DFT results

crystal	space group	method	result
NiNCl2	C2/m	r2SCAN+U+rVV10	N–N nearest-neighbor distance 1.09 Å; Ni–Cl nearest-neighbor distance 2.40 Å
ScPdAl3	Pnma	r²SCAN	Pd–Al nearest-neighbor distance 2.43 Å; Sc–Al nearest-neighbor distance 2.97 Å
Au8In3Ge2	C2/m	r²SCAN	Au–Ge nearest-neighbor distance 2.50 Å; Au–Au nearest-neighbor distance 2.74 Å; Au–In nearest-neighbor distance 2.81 Å
SnBiP	C2/m	r2SCAN+rVV10	P–P nearest-neighbor distance 2.17 Å; Sn–P nearest-neighbor distance 2.73 Å; Bi–Bi nearest-neighbor distance 3.22 Å
Pd4GeP	Pnma	r²SCAN	Pd–P nearest-neighbor distance 2.37 Å; Pd–Ge nearest-neighbor distance 2.49 Å
ZrRhAuZn	I-4m2	r²SCAN	Rh–Zn nearest-neighbor distance 2.83 Å; Zr–Au nearest-neighbor distance 2.83 Å; Zr–Rh nearest-neighbor distance 2.83 Å
Rb2CoPdCl6	R-3m	r2SCAN+U	Co–Cl nearest-neighbor distance 2.44 Å; Pd–Cl nearest-neighbor distance 2.52 Å; Rb–Cl nearest-neighbor distance 3.50 Å
Y3CuZn2	P4/mmm	r²SCAN	Y–Cu nearest-neighbor distance 3.02 Å; Y–Zn nearest-neighbor distance 3.06 Å
Na3LaTb2S6	C2/m	r²SCAN	Tb–S nearest-neighbor distance 2.77 Å; La–S nearest-neighbor distance 2.87 Å; Na–S nearest-neighbor distance 2.88 Å
W3Cr	Fm-3m	r²SCAN	W–Cr nearest-neighbor distance 2.68 Å; W–W nearest-neighbor distance 2.68 Å
CsRb2Sn2F7	C2/m	r²SCAN	Sn–F nearest-neighbor distance 2.06 Å; Rb–F nearest-neighbor distance 2.68 Å; Cs–F nearest-neighbor distance 3.23 Å
BaSi2 (barium silicide)	P6/mmm	r²SCAN	Si–Si nearest-neighbor distance 2.38 Å; Ba–Si nearest-neighbor distance 3.50 Å
NaVS2	R3m	r²SCAN	V–S nearest-neighbor distance 2.46 Å; Na–S nearest-neighbor distance 2.83 Å
Sr2YbAsCl3	P4/mmm	r2SCAN+rVV10	Sr–Cl nearest-neighbor distance 2.92 Å; Yb–As nearest-neighbor distance 2.92 Å
Cu3Mn2F12·12H2O	P-1	r2SCAN+U	O–H nearest-neighbor distance 0.97 Å; H–F nearest-neighbor distance 1.50 Å; Mn–F nearest-neighbor distance 1.82 Å; Cu–O nearest-neighbor distance 1.94 Å
CaMg3Ag2	P6/mmm	r²SCAN	Mg–Ag nearest-neighbor distance 2.83 Å; Ca–Ag nearest-neighbor distance 3.42 Å